Calculated properties

[r2SCAN] ZrO2 (space group Pca21), interstitial Co: Bader charge of the Co atom (defect charge +4) = 1.52 e, Bader charge of the Co atom (defect charge +3) = 1.35 e, Bader charge of the Co atom (defect charge +1) = 0.83 e, Bader charge of the Co atom (defect charge 0) = 0.51 e, Bader charge of the Co atom (defect charge -1) = 0.15 e
[r2SCAN] InAl7N8 (space group Cm), Co on In's site, an ordered alloy (remark: this charge state isn't settled): Bader charge of the Co atom (defect charge +1) = 1.45 e